Simulation summary

1. Al2O3 on As-terminated GaAs(001), As atom (bonded to 1 H at 1.51 Å, 1 As at 2.45 Å and 2 Ga at 2.52 to 2.55 Å; 1.6 Å into the GaAs from the interface) in a stack: r²SCAN ΔSCF on HSE06 geometries (remark: atoms' shifts narrowly missed their lab check; one small model of the interface) ΔEB(As 3d) referenced to the average line position inside the GaAs 1.25 eV
2. electron-induced dipolar dissociation of gaseous BOF2 into F⁻ and BOF⁺: B2GP-PLYP-D3(BJ)//ωB97X-D3(BJ) (remark: not checked against measurements) thermodynamic threshold energy at 0 K 12.75 eV
3. the gas-phase dissociation MoCp2Cl⁻ → MoCpCl⁻ + Cp: ωB97M-V//ωB97X-D3(BJ) (remark: not checked against measurements) dissociation energy at 0 K 3.73 eV
4. In-Ga-Zn oxide (amorphous, 3:1:2 metal atomic ratio), In atom (bonded to 5 O; 2.89 Å from the defect) at interstitial H (charge -1; as a hydroxyl; nearest metals Ga at 2.4 Å, In at 2.6 Å, Zn at 2.7 Å, In at 2.7 Å and In at 2.9 Å): HSE06 on r²SCAN geometries (remark: such values missed their lab check, which had only other elements; a learned potential made the glass; metals trap two of the electrons, and in HSE06 such forms are almost never as stable as charge +1; includes a lasting rearrangement of the glass) ¹¹⁵In C_Q -218 MHz
5. AlN(0001) fully covered by NH2 and NH3 in a 3:1 ratio, one per top Al site, reaction N-H* + Ru(chd)(CO)3 → N-Ru(CO)3(chd·H)* (with further changes of bonds; Ru(chd)(CO)3 = tricarbonyl(1,3-cyclohexadiene)ruthenium), supercell area of 1.00 nm²: optB88-vdW//r²SCAN+rVV10 (remark: r2SCAN+rVV10 missed its lab check on barriers; the polar slab has an unscreened field) activation energy Ea referenced to the adsorbed state 2.57 eV, ETS relative to the separated reactants 1.85 eV
6. nonpolar Pbcn phase of HfO2 with 3.12% of the cations replaced by La, 3.12% by Sc and 1.56% of the O atoms removed for charge neutrality, fully relaxed, single Hf30LaScO63 SQS: r²SCAN+rVV10 effective CN of La 5.5, average bond length of La 2.374 Å, effective CN of Hf 5.8, average bond length of Hf 2.078 Å, effective CN of Sc 5.8, average bond length of Sc 2.123 Å
7. *BH2N(C(CH3)(NCH3))(CH3) → *Me-amd + *BH2 over Cu(111), Me-amd: N,N'-dimethylacetamidinate: harmonic transition-state theory on RPBE//rev-vdW-DF2 300 °C reverse rate constant per site at unit coverages, log10(k/s⁻¹) 10.6, log10 of the fraction of gas-phase collisions with the surface that lead to reaction at 300 °C -18.9
8. Sc-doped layered hexagonal AlN (25% of cation sites, layers held flat), wz (0001) in-plane lattice, ε∥ = -2%, 1 SQS, Al36Sc12N48: PBEsol (remark: not checked against measurements) lattice constant a 3.162 Å, lattice constant c 4.544 Å